Computed values

Crystal	Case	Method	Remark	Result
product complex of the gas-phase silylation IrCp(CO)2 + SiH4 → Ir(SiH3)(CO)2 + CpH	singlet	ωB97X-D3(BJ)	-	d(H–C) for the bond formed by the reaction 1.10 Å; MBO of the H–C bond that forms in the reaction 0.96
transition state of the gas-phase reaction RuCp2 + Si(OH)(NH2)3 → Ru(OSi(NH2)3)Cp + CpH	singlet path; second reactant: a molecular model of a silanol on nitride; surface modeled: silicon nitride	ωB97X-D3(BJ)	another of the model's groups binds in the highest saddle, which may lie too low	d(H–C) of the forming bond 1.38 Å; Mayer bond order of the forming H-C bond 0.52
addition MoO2Cl2(g) + CH4(g) → Mo(CH3O)(OH)Cl2(g)	-	ωB97X-D3(BJ)	-	d(H–C) of the broken bond in the product 4.67 Å; residual H···C Mayer bond order in the product after cleavage of that bond 0.00; r(H–O) for the bond formed in the product 0.97 Å; product Mayer bond order for the newly created H–O bond 0.94; r(C–O) for the bond formed in the product 1.42 Å; product Mayer bond order for the newly created C–O bond 0.86
transition state for conversion of Si(CH3)4 and HCOOH into Si(CH3)3(OCHO) and CH4 by homogeneous vapor-phase protonolysis	singlet path	ωB97X-D3(BJ)	-	d(H–C) of the forming bond 1.29 Å; Mayer bond order of the forming H-C bond 0.51
reactant complex of the gas-phase reaction Hf(CH3O)3Cp + SiF(OH)(OSiH3)2 → Hf(OSiF(OSiH3)2)(CH3O)3 + CpH	singlet; second reactant: a molecular model of a silanol beside a fluoride; surface modeled: silica	ωB97X-D3(BJ)	-	d(H–C) for the bond formed by the reaction 3.28 Å; MBO of the H–C bond that forms in the reaction 0.00
saddle point for the gas-phase Si(CH3)4 + SiH4 → CH3Si(CH3)2SiH3 + CH4 silylation reaction	singlet path	ωB97X-D3(BJ)	-	d(H–C) of the forming bond 1.29 Å; Mayer bond order of the forming H-C bond 0.46
the transition state of the gas-phase protolysis Pt(CH3)3Cp + CH3OH → Pt(CH3O)(CH3)2Cp + CH4	singlet path	ωB97X-D3(BJ)	-	d(H–C) of the forming bond 1.34 Å; Mayer bond order of the forming H-C bond 0.52
transition state of the gas-phase protolysis NiCp2 + N2H4 → Ni(NH2NH)Cp + CpH	triplet path	ωB97X-D3(BJ)	-	d(H–C) of the forming bond 1.19 Å; Mayer bond order of the forming H-C bond 0.72
product complex of the gas-phase reaction Hf(N(CH3)2)3Cp + HOSiH2OSiH2OH → Hf(OSiH2OSiH2OH)(N(CH3)2)3 + CpH	singlet; second reactant: a molecular model of a pair of neighbouring silanols; surface modeled: silica	ωB97X-D3(BJ)	-	d(H–C) for the bond formed by the reaction 1.11 Å; MBO of the H–C bond that forms in the reaction 0.90
initial complex formed between Al(CH3)3 and HCOOH in the gas phase before protolytic cleavage to Al(HCOO)(CH3)2 and CH4	singlet	ωB97X-D3(BJ)	-	d(H–C) for the bond formed by the reaction 1.92 Å; MBO of the H–C bond that forms in the reaction 0.14
transition state of the gas-phase reaction Ru(cyclo[CHCHCHCHN])(EtCp) + Si(OH)(NH2)3 → Ru(cyclo[CHCHCHCHN])(OSi(NH2)3) + EtCpH	singlet path; second reactant: a molecular model of a silanol on nitride; surface modeled: silicon nitride; EtCpH: 1-ethylcyclopentadiene	ωB97X-D3(BJ)	another of the model's groups binds in the highest saddle, which may lie too low	d(H–C) of the forming bond 1.40 Å; Mayer bond order of the forming H-C bond 0.50
transition state of the gas-phase reaction Ru(C2H5)Cp(CO)2 + Si(NH2)4 → Ru(NHSi(NH2)3)(C2H5)(CO)2 + CpH	singlet path; second reactant: a molecular model of an amino group; surface modeled: silicon nitride	ωB97X-D3(BJ)	another of the model's groups binds in the highest saddle, which may lie too low	d(H–C) of the forming bond 1.31 Å; Mayer bond order of the forming H-C bond 0.59
transition state of the gas-phase reaction Ru(dmpd)2 + Si(NH2)4 → Ru(NHSi(NH2)3)(dmpd) + Hdmpd	singlet path; second reactant: a molecular model of an amino group; surface modeled: silicon nitride; Hdmpd: 2,4-dimethyl-1,3-pentadiene, dmpd: 2,4-dimethylpentadienyl	ωB97X-D3(BJ)	-	d(H–C) of the forming bond 1.28 Å; Mayer bond order of the forming H-C bond 0.67
the transition state of the gas-phase protolysis Ni(CH2CHCH2)Cp + HCl → NiCpCl + CH3CHCH2	triplet path	ωB97X-D3(BJ)	-	d(H–C) of the forming bond 2.16 Å; Mayer bond order of the forming H-C bond 0.09
product complex of the gas-phase protolysis RuCp2 + HCOOH → Ru(HCOO)Cp + CpH	singlet	ωB97X-D3(BJ)	-	d(H–C) for the bond formed by the reaction 1.10 Å; MBO of the H–C bond that forms in the reaction 0.93
transition state of the gas-phase reaction Hf(CH3)2Cp2 + cyclo[NHSiH2NHSiH2] → Hf(cyclo[NSiH2NHSiH2])(CH3)Cp2 + CH4	singlet path; second reactant: a molecular model of a silazane ring of two Si; surface modeled: silicon nitride	ωB97X-D3(BJ)	-	d(H–C) of the forming bond 1.45 Å; Mayer bond order of the forming H-C bond 0.42
pre-reaction complex in the gas-phase reaction of Al(CH3)3 with Si(OH)(OSiH3)3 to give Al(OSi(OSiH3)3)(CH3)2 and CH4	singlet; second reactant: a molecular model of a lone silanol; surface modeled: silica	ωB97X-D3(BJ)	-	d(H–C) for the bond formed by the reaction 2.81 Å; MBO of the H–C bond that forms in the reaction 0.00
the gas-phase reaction Ru(EtCp)(dmpd) + Si(NH2)4 → Ru(NHSi(NH2)3)(dmpd) + EtCpH	second reactant: a molecular model of an amino group; surface modeled: silicon nitride; EtCpH: 1-ethylcyclopentadiene, dmpd: 2,4-dimethylpentadienyl	ωB97X-D3(BJ)	-	newly formed H–C bond distance in product 2 1.11 Å; Mayer bond order of the second product's new hydrogen–carbon bond 0.92
transition state of the gas-phase reaction HfCpCl3 + HOSiH2OSiH2OH → Hf(OSiH2OSiH2OH)Cl3 + CpH	singlet path; second reactant: a molecular model of a pair of neighbouring silanols; surface modeled: silica	ωB97X-D3(BJ)	another of the model's groups binds in the highest saddle, which may lie too low	d(H–C) of the forming bond 1.42 Å; Mayer bond order of the forming H-C bond 0.46
product complex of the gas-phase reaction CoCp(CO)2 + Si(NH2)4 → Co(NHSi(NH2)3)(CO)2 + CpH	singlet; second reactant: a molecular model of an amino group; surface modeled: silicon nitride	ωB97X-D3(BJ)	-	d(H–C) for the bond formed by the reaction 1.11 Å; MBO of the H–C bond that forms in the reaction 0.89
intermediate of the gas-phase silylation Ir(EtCp)(cod) + SiH4 → Ir(SiH3)(cod) + EtCpH	singlet, whose only reacting bonds are the old Ir-C and the new Ir-Si; EtCpH: 1-ethylcyclopentadiene, cod: 1,5-cyclooctadiene	ωB97X-D3(BJ)	-	d(H–C) for the bond formed by the reaction 2.59 Å; MBO of the H–C bond that forms in the reaction 0.00
transition state of the gas-phase protolysis Ir(MeCp)(cod) + HI → Ir(cod)I + MeCpH	singlet path; MeCpH: 1-methylcyclopentadiene, cod: 1,5-cyclooctadiene	ωB97X-D3(BJ)	-	d(H–C) of the forming bond 1.16 Å; Mayer bond order of the forming H-C bond 0.74
transition state of the gas-phase protolysis Ru(dmpd)2 + HCl → Ru(dmpd)Cl + Hdmpd	singlet path, step 1 of 2; Hdmpd: 2,4-dimethyl-1,3-pentadiene, dmpd: 2,4-dimethylpentadienyl	ωB97X-D3(BJ)	-	d(H–C) for the bond formed by the reaction 1.41 Å; MBO of the H–C bond that forms in the reaction 0.38
transition state for conversion of Si(CH3)4 and HCl into SiCl(CH3)3 and CH4 by homogeneous vapor-phase protonolysis	singlet path	ωB97X-D3(BJ)	-	d(H–C) of the forming bond 1.21 Å; Mayer bond order of the forming H-C bond 0.57
the transition state of the gas-phase protolysis Mo(CH2CHCH2)Cp(CO)2 + N2H4 → Mo(NH2NH)Cp(CO)2 + CH3CHCH2	singlet path	ωB97X-D3(BJ)	-	d(H–C) of the forming bond 1.26 Å; Mayer bond order of the forming H-C bond 0.68
gas-phase conversion of Zn(C2H5)2 to Zn(C2H5)(SiH3) via silylation by SiH4 with release of C2H6	-	ωB97X-D3(BJ)	-	newly formed H–C bond distance in product 2 1.10 Å; Mayer bond order of the second product's new hydrogen–carbon bond 0.98
product complex of the gas-phase protolysis Ru(EtCp)(dmpd) + N2H4 → Ru(NH2NH)(EtCp) + Hdmpd	singlet; Hdmpd: 2,4-dimethyl-1,3-pentadiene, dmpd: 2,4-dimethylpentadienyl	ωB97X-D3(BJ)	-	d(H–C) for the bond formed by the reaction 1.10 Å; MBO of the H–C bond that forms in the reaction 0.95
initial complex formed between In(CH3)3 and CH3OH in the gas phase before protolytic cleavage to In(CH3O)(CH3)2 and CH4	singlet	ωB97X-D3(BJ)	-	d(H–C) for the bond formed by the reaction 3.42 Å; MBO of the H–C bond that forms in the reaction 0.00
transition state of the gas-phase protolysis Ru(CH3)Cp(CO)2 + HI → RuCpI(CO)2 + CH4	singlet path	ωB97X-D3(BJ)	-	d(H–C) of the forming bond 1.45 Å; Mayer bond order of the forming H-C bond 0.29
addition RuO4(g) + HCHO(g) → RuO2(HCOO)(OH)(g)	-	ωB97X-D3(BJ)	-	d(H–C) of the broken bond in the product 3.58 Å; residual H···C Mayer bond order in the product after cleavage of that bond 0.00; r(H–O) for the bond formed in the product 0.97 Å; product Mayer bond order for the newly created H–O bond 0.94; r(C–O) for the bond formed in the product 1.20 Å; product Mayer bond order for the newly created C–O bond 1.90
intermediate of the gas-phase silylation RuCp2 + SiH4 → Ru(SiH3)Cp + CpH	singlet, whose only reacting bonds are the old Ru-C and the new Ru-Si	ωB97X-D3(BJ)	-	d(H–C) for the bond formed by the reaction 2.46 Å; MBO of the H–C bond that forms in the reaction 0.00
transition state of the gas-phase silylation Al(CH3CH(CH3)O)(CH3)2 + SiH4 → Al(CH3CH(CH3)O)(SiH3)(CH3) + CH4	singlet path	ωB97X-D3(BJ)	-	d(H–C) of the forming bond 1.51 Å; Mayer bond order of the forming H-C bond 0.32